Computed values

DFT-LDA predicts that the (100) surface of Ag$_5$Cu$_2$ intermetallic in C2/m, No. 12 (9.5 Å thin film) (remark: doubtful: it includes the strain energy of another functional's geometry) has a surface energy of 1.69 J m⁻².
mBEEF predicts that the (11$\bar{2}$0) surface of titanium silicide Ti$_2$Si in P6$_3$/mmc, No. 194 (8.8 Å thin film) (remark: doubtful: it includes the strain energy of another functional's geometry) has a surface energy of 1.88 J m⁻².
GGA-PBEsol predicts that the (110) surface of ScPt$_5$Zn$_4$ intermetallic in P4/mmm, No. 123 (4.1 Å thin film) has a surface energy of 1.70 J m⁻².
HSEsol predicts that the (101) surface of Zn$_2$GeTe$_4$ in I$\bar{4}$2m, No. 121 (10.6 Å thin film) (remark: doubtful: it includes the strain energy of another functional's geometry) has a surface energy of 0.28 J m⁻².